We ran optB88-vdW//rev-vdW-DF2 on Ir(EtCp)(cod) adsorbed on Ir(100) (cod: 1,5-cyclooctadiene) (remark: the same calculation in rev-vdW-DF2 missed its lab check) and found that its adsorption energy (negative if bound) is -1.83 eV and its formation energy (against Ir(s), CH4(g) and H2(g)) is 13.54 eV.
When wurtzite-type ZnO containing La at 4.17% of cation sites and charge-balancing cation vacancies at 2.08% of cation sites (stress-free, single Zn₄₅La₂O₄₈ special quasirandom structure, collective polarization reversal through the hexagonal-BN-like intermediate) is calculated with r²SCAN (remark: the same calculation in r2SCAN+rVV10 missed its lab check; real films switch at far lower fields), the intrinsic coercive field from the path's steepest slope (forward) is 18.9 MV/cm and the intrinsic coercive field from the path's steepest slope (backward) is 20.2 MV/cm.
When GeCl₄ + CH₃CH(CH₃)OH → GeCl₃OCH(CH₃)₂ + HCl (gas-phase protonolysis) is calculated with PW6B95-D3(BJ)//ωB97X-D3(BJ), the reaction enthalpy at 298 K is 16.3 kJ/mol.
When Ga–O bond cleavage in GaCl₂(H₂O)-OGa(OH)₂(H₂O) (a cluster model of Ga₂O₃) by H₂O₂ in aqueous solution with the reagent's O–O bond left intact (explicit solvation by 3 further H2O, 1 mol dm⁻³ etchant, mechanism in which the metal first coordinates the new ligand) is calculated with ωB97M-V/C-PCM//B3LYP-D4 (remark: this method missed its lab check; the metal has fewer neighbors than in many solids, so may react far more easily than its film; the metal may hold too few waters; ωB97M-V's barriers on metals are below measured ones; forms with a further bridge, which can be much lower, were left out), the Gibbs energy barrier at 25 °C (largest rise from the reactants or any minimum reached first) is 27.9 kJ/mol and the log10 of the Eyring rate per bond in s⁻¹ (25 °C, 1 mol/L of etchant) is 7.9.